DFT results

- polar orthorhombic (Pca21) HfO2 with Lu on 12.5% of the cation sites and compensating vacancies on 3.12% of the O sites, stress-free, one quasi-random Hf28Lu4O62 cell, single domain, axis 1 the long one and 3 along the polarization as counted from fluorite: r2SCAN+rVV10 (remark: not checked against measurements) elastic stiffness C44 80 GPa, elastic stiffness C55 62 GPa, elastic stiffness C66 108 GPa
- bare monoclinic HfO2(-111) slab, one impact of a neutral 35 eV Ar atom, incident along the normal, aimed at a point 0.1 Å from the highest Hf atom, on a line that passes 1.69 Å from O at the top and 0.10 Å from Hf 0.9 Å below the top, slab at 0 K, depths below the host's highest atom, negative above it: r2SCAN molecular dynamics (remark: one trajectory, not a mean) ΔPE at 1 fs -0.02 eV, ΔPE at 6 fs -0.03 eV, ΔPE at 11 fs 0.06 eV, ΔPE at 16 fs 0.97 eV, ΔPE at 21.2 fs 8.32 eV, ΔPE at 26.2 fs 28.75 eV
- InGaZnO4 (amorphous, low density, 4.75 g/cm³), Ga atom (bonded to 4 O; 3.25 Å from the defect) at interstitial H (charge -1; as a hydroxyl; nearest metals Ga at 2.4 Å, Zn at 2.6 Å, In at 2.6 Å, Ga at 3.0 Å and Ga at 3.1 Å): LAK on r2SCAN geometries (remark: such values missed their lab check; a learned potential made the glass; metals trap two of the electrons, and in HSE06 such forms are almost never as stable as charge +1; includes a lasting rearrangement of the glass) ⁷¹Ga quadrupole coupling C_Q (eQV_zz/h) 28.2 MHz
- the reaction HCHO* → CH2* + O* on Al-terminated θ-CuAl2(001): r2SCAN+rVV10//rev-vdW-DF2 (remark: the same calculation in rev-vdW-DF2 missed its lab check) activation energy (E_a) relative to the adsorbed reactant state 0.77 eV, saddle-point energy with respect to the gaseous reactant -2.07 eV